Q: What does r²SCAN give for the (10-12) intermetallic Sc3Cu2Ga surface (No. 164)?
A: The WF is 3.76 eV.

Q: What does r²SCAN give for the (10-10) surface of Fe3InSi2 (P6/mmm)?
A: The WF is 4.43 eV.

Q: What does GGA-PBEsol give for the (112) intermetallic SrZnBi2 surface (No. 139)?
A: The WF is 3.53 eV.

Task: estimate the r²SCAN result for the (151) face of vanadium cobalt boride (VCoB3) (No. 63) (no spin).
Answer: WF 4.78 eV

Q: What does r²SCAN give for the (0001) surface of RbY3S4 (P63/mmc)?
A: The WF is 2.05 eV.

Q: What does r²SCAN give for the (112) η-manganese(II) nitride surface?
A: The WF is 3.85 eV.

Task: estimate the r²SCAN result for the (113) intermetallic ZrCuSn2 surface (No. 129).
Answer: WF 4.33 eV

Task: estimate the r²SCAN result for the (131) face of niobium boride (Nb2B3) (No. 63).
Answer: WF 4.29 eV

Task: estimate the r²SCAN result for the (112) intermetallic BaPd2InSn surface (No. 129).
Answer: WF 3.42 eV

Task: estimate the r²SCAN result for the (11-20) face of barium copper germanide (BaCuGe) (No. 187).
Answer: WF 2.87 eV

Q: What does r²SCAN give for the (310) intermetallic Sc4NiRh surface (No. 97)?
A: The WF is 3.40 eV.

Task: estimate the r2SCAN+rVV10 result for the (10-12) Sc3Sb2S surface (No. 164).
Answer: WF 3.72 eV